At the HSE06 level, IrKSe$_2$ in R$\bar{3}$m shows a calculated E$_g$^dir of 2.150 eV and a m$_h$* (harmonic average over directions) of 0.897 m_0.
According to HSE06, InAlPAs in Pmm2 (-0.75% uniaxial strain along [001]) has a mean atomic volume of 24.1 Å³ per atom.
At the DD-r2SCANH level, SrBaKRbI$_6$ in R3 shows a calculated E$_{gap}$ of 6.60 eV.
At the B3PW91 level, Hg3Zn2Te5 in I-4m2 (+2.4% uniaxial strain along [001]) shows a calculated E$_{gap}$ of 0.84 eV.
At the r2SCAN level, Ni$_8$Pt$_2$FeMn in C2/m shows a magnetic moment per atom of 1.14 Bohr magnetons per atom.
At the PBEsol+DMFT level, TaCo2Ga in Fm-3m (-3.6% biaxial strain in the (001) plane, other dimensions held) shows a maximum PM-phase persistent d-shell moment of 0.415 μ_B, a max. instantaneous d moment of 1.426 μ_B and a mass enhancement m*/m of 1.721.
According to B3LYP, SnAl$_2$O$_5$ in Cmcm has a calculated E$_{gap}$ of 5.41 eV.
At the HSE06 level, Pd$_5$Ge$_7$ in I4mm shows a calculated E$_{gap}$ of 0.00 eV.